ωB97M-V//r2SCAN+rVV10 gives TiCl4 adsorbed on Ge(100)-(2×1), with one Cl on each dimer atom (coverage 0.78 per nm², intact) (remark: not checked against measurements) an adsorption energy (negative if bound) of -0.33 eV.

HSE06-D3//r2SCAN+rVV10 predicts that GaMe3 adsorbed on bare amorphous InGaZnO4 (undissociated, 0.86 molecules/nm²) (remark: not checked against measurements; one small patch, and a learned potential made the glass; at best metastable, as a reacted form is lower in r2SCAN+rVV10) has an adsorption energy (negative if bound) of -1.66 eV.

rev-vdW-DF2 gives CHCOH adsorbed on Rh(111) (remark: this method missed its lab check) an adsorption energy (negative if bound) of -3.49 eV and a formation energy (against CH4(g), H2O(g) and H2(g)) of 2.01 eV.

r2SCAN+rVV10 gives Si3H8 adsorbed on α-cristobalite SiO2(101) with 4.9 single silanols per nm² (coverage 0.61 per nm², intact) (remark: this method missed its lab check) an adsorption energy (negative if bound) of -0.48 eV.

ωB97M-V//r2SCAN+rVV10 predicts that clean alpha-phase Al2O3(0001) substrate after BH3 adsorption (undissociated, 0.73 molecules/nm²) (remark: not checked against measurements; counts from the monomer, though the vapour can be largely dimers) has an adsorption energy (negative if bound) of -1.85 eV.

vdW-DF2 gives SiMe3Cl adsorbed on Ir(111), with a quarter layer of O in fcc hollows (2×2) (undissociated, 0.98 molecules/nm²) (remark: not checked against measurements; at best metastable, as a reacted form is lower in r2SCAN+rVV10) an adsorption energy (negative if bound) of -0.56 eV.

ωB97M-V//r2SCAN+rVV10 predicts that SiMe3(OMe) adsorbed on Si0.5Ge0.5(100)-(2×1), with one H on each dimer atom (undissociated, 0.82 molecules/nm²) (remark: not checked against measurements; one random arrangement of the alloy) has an adsorption energy (negative if bound) of -0.48 eV.

RPA+rSE@PBEsol//r2SCAN+rVV10 predicts that InMe3 adsorbed on bare monoclinic ZrO2(-111) (coverage 0.75 per nm², intact) (remark: not checked against measurements) has an adsorption energy (negative if bound) of -1.47 eV.

ωB97M-V//r2SCAN+rVV10 predicts that EtCOOH adsorbed on bare anatase TiO2(101) (undissociated, 0.86 molecules/nm²) has an adsorption energy (negative if bound) of -1.42 eV.

rev-vdW-DF2 gives N2 adsorbed on Ru(0001) precovered with 1.9 (EtCp) per nm² (1.59 nm² cell) (remark: this method missed its lab check on clean surfaces) an adsorption energy (negative if bound) of -0.84 eV.

r2SCAN+rVV10//rev-vdW-DF2 predicts that CH3CHCH2 on Al-terminated RuAl(100) (remark: the same calculation in rev-vdW-DF2 missed its lab check) has an adsorption energy (negative if bound) of -0.72 eV and a formation energy (against CH4(g) and H2(g)) of 2.45 eV.

r2SCAN+rVV10 gives NH3 on NH2/H-terminated AlN(10-10), one NH2 per top Al and one H per top N (undissociated, 1.08 molecules/nm²) (remark: not checked against measurements) an adsorption energy (negative if bound) of -0.36 eV.